First-principles data

| formula | symmetry | case | functional | energy relative to the unstrained structure [meV per atom] | ⟨σ_∥⟩ (tension positive) [GPa] |
|---|---|---|---|---|---|
| trigonal MgZn2O3 | P3m1, trigonal | under biaxial strain of +4.5% in the (0001) plane | r²SCAN | 37.13 | 10.86 |